r2SCAN with semicore states predicts that an O atom (bonded to 1 In, 2 Ga and 1 Zn at 1.82 to 2.40 Å) in amorphous InGaZnO4 (cooled at 3 K/ps) (defect-free, quenched sample 2) (remark: such values missed their lab check; a learned potential made the glass) has a ¹⁷O quadrupolar coupling constant C_Q of 3.69 MHz.
HSE06 + one-dimensional multiphonon theory gives Pt replacing Si (Pt_Si) in zinc-blende Si0.5Ge0.5 in F-43m (alloy with ordered site occupancy, spin-only moment 2 μ_B at charge state 0, 1 μ_B at charge state -1) (remark: the same atoms are lower as another defect; the spin is unsure; from an extrapolated curve; such values missed their lab check badly, and real capture can be far faster) a σ_n(T = 300 K) for direct multiphonon capture of an electron at a defect of charge 0 of 1.6e-17 cm², a σ_n(T = 150 K) for direct multiphonon capture of an electron at a defect of charge 0 of 6.1e-19 cm², a σ_n(T = 450 K) for direct multiphonon capture of an electron at a defect of charge 0 of 5.4e-17 cm², an electron trapping coefficient at 300 K via direct multiphonon emission, trap charge state 0 prior to capture of 3.2e-10 cm³/s and an activation energy of the electron capture cross-section near 300 K, charge state 0 of 0.10 eV.
r2SCAN+rVV10 predicts that the Wulff shape of tetragonal (P42/nmc) ZrO2 (indexed on the primitive cell, with water at a chemical potential of -1.5 eV from a free molecule's energy at 0 K, built from the faces (001), (100), (101), (110), (112)) (remark: not checked against measurements) has an area share of the (101) faces of 57 %, an area share of the (001) faces of 6 %, an area share of the (110) faces of 14 %, an area share of the (100) faces of 5 % and an area share of the (112) faces of 19 %.
transition-state theory with Eckart tunneling on r2SCAN-D4//ωB97X-D3(BJ) predicts that the gas-phase protolysis Ni(tmeda)Cl2 + HI → Ni(tmeda)ClI + HCl (tmeda: tetramethylethylenediamine) (remark: the same calculation in ωB97M-V missed its lab check on rates) has a log₁₀ of the rate coefficient in cm³ molecule⁻¹ s⁻¹ at 100 °C in the high-pressure limit of -11.3, a log₁₀ of the rate coefficient in cm³ molecule⁻¹ s⁻¹ at 200 °C in the high-pressure limit of -11.9, a log₁₀ of the rate coefficient in cm³ molecule⁻¹ s⁻¹ at 300 °C in the high-pressure limit of -12.2 and a log₁₀ of the rate coefficient in cm³ molecule⁻¹ s⁻¹ at 400 °C in the high-pressure limit of -12.4.
ωB97M-V/SMD//B3LYP-D4 with no outer waters predicts that the water-solvated anion NH2O⁻ (singlet; ligand, in any protonation state: hydroxylamine) has an IAO partial charge of the most negatively charged donor atom of -1 e and a maximum hydrogen IAO charge of 0.267 e.
rev-vdW-DF2//r2SCAN+rVV10 predicts that the ligand transfer O* + SF4 → O-SF3* + F*, which hands F to a top In atom (originally bonded to 5 O) on In2O3 (bixbyite), (111) surface, no adsorbates (in-plane supercell area: 1.78 nm2) (remark: not checked against measurements; a lower path may exist; the ligand ends on another atom) has an activation energy from the adsorbed state of 0.16 eV, an energy of the transition state relative to the isolated reactants of -0.62 eV and an overall activation energy, taken as the largest climb from any state to a later one of 0.16 eV.
harmonic transition-state theory on r2SCAN+rVV10//rev-vdW-DF2 gives the CH2NH2* → CH2* + NH2* reaction on silicon-terminated PtSi(011) (axes b < a < c) (remark: the same calculation in rev-vdW-DF2 missed its lab check on barriers) a log10(k_f/s⁻¹) at 200 °C of 6.4, a log10(k_f/s⁻¹) at 300 °C of 7.6, a log10(k_f/s⁻¹) at 400 °C of 8.5 and a common logarithm of the rate constant of the back reaction in s⁻¹ per site, at 300 °C and unit coverages of 0.9.
r2SCAN+rVV10 predicts that Ru(EtCp)2 adsorbed on Co(0001), with a full layer of H in fcc hollows (coverage 1.19 per nm², intact) (remark: not checked against measurements; a dense layer's value rather than a lone molecule's) has an adsorption energy, defined as E(adsorbate/surface) − E(surface) − E(free adsorbate) of -0.97 eV.